Calculated properties

In-Ga-Zn oxide (amorphous, 1:4:1 metal atomic ratio), O atom (bonded to 2 Ga and 1 Zn; 2.92 Å from the defect) at an O vacancy (charge +2; the missing O was bonded to 3 Ga; nearest metals Ga at 2.4 Å, Ga at 2.8 Å, Ga at 2.9 Å, Ga at 3.2 Å and Ga at 3.3 Å) | r2SCAN (remark: such values missed their lab check; a learned potential made the glass; includes a lasting rearrangement of the glass) | quadrupole coupling C_Q of ¹⁷O: 3.64 MHz | field-gradient asymmetry η: 0.45
amorphous GaZnO_x (Ga/Zn = 2/1), O atom (bonded to 2 Ga and 1 Zn at 1.87 to 2.00 Å), defect-free quenched configuration #8 | HSE06 on r2SCAN geometries (remark: such values missed their lab check; a learned potential made the glass) | quadrupole coupling C_Q of ¹⁷O: 2.91 MHz